1. [WO3Cl2]³⁻ anion in water, trigonal bipyramidal, doublet: B3LYP-D4/C-PCM with no outer waters W-Cl distance 2.554 Å, shortest W=O bond length 1.819 Å, longest W=O bond length 1.880 Å